{"compound": "KN(NH₂)", "space_group": "C2/m, #12", "system": "start: HSE06", "method": "G₀W₀@HSE06", "min. Eg^dir (G0W0, HSE06 start) [eV]": 6.27, "excess of the smallest direct quasiparticle bandgap over the fundamental one in one-shot GW from HSE06 [eV]": 0.26}
{"compound": "MnFe(BO₃)(CO₃)", "space_group": "P2/c, #13", "method": "r²SCAN", "volume [Å³/atom]": 9.4}
{"compound": "EuYBrF₄", "space_group": "P4/nmm, #129", "method": "r²SCAN", "remark": "the magnetic order is undecided", "highest magnetic moment on any atom [Bohr magnetons]": 6.77, "magnetic polarization J [T]": 0.63, "min(E_non-FM) − EFM [meV per magnetic atom]": 0.0}
{"compound": "Ba₂CrRuO₆", "space_group": "R3̄m, #166", "method": "r²SCAN", "volume [Å³/atom]": 13.5}
{"compound": "U₂AlC₂", "space_group": "R3̄m, #166", "method": "r²SCAN", "volume [Å³/atom]": 14.4}
{"compound": "Na₃Mn₄Sb₄", "space_group": "P4mm, #99", "system": "double counting: fixed, kelvin: 600", "method": "PBEsol+DMFT at 600 K with a fixed double counting", "magnetic-ion character at the poorer band edge in DMFT, set to 0 if gapless or if a wide band determines the gap [%]": 0.0}
{"compound": "FeVMoO7", "space_group": "P63", "method": "r2SCAN+U", "computed band gap [eV]": 2.74}
{"compound": "NiCo₂VS₄", "space_group": "P4̄2m, #111", "method": "r²SCAN", "volume [Å³/atom]": 18.4}
{"compound": "YB₄", "space_group": "P4/mbm, #127", "method": "r²SCAN", "formation energy [eV atom⁻¹]": -0.66, "experimental value": "formation enthalpy = -261.7 kJ/mol (UB4 type, 298 K, reaction calorimetry with Pt)"}
{"compound": "NaCoTiO4", "space_group": "P21/m", "method": "r²SCAN", "bulk modulus K [GPa]": 93}
{"compound": "IrSn₂", "space_group": "Fm3̄m, #225", "method": "GGA-PBE", "crystal density [g/cm³]": 10.71, "energy relative to competing phases [meV/atom]": -29, "cohesive energy (E_coh) [eV atom⁻¹]": 4.83, "total DOS at the Fermi energy [per eV per atom]": 0.48}
{"compound": "Rb₃Bi₂F₉", "space_group": "P3̄m1, #164", "method": "r²SCAN", "crystal density [g/cm³]": 4.56, "energy relative to competing phases [meV/atom]": 113, "cohesive energy (E_coh) [eV atom⁻¹]": 3.74}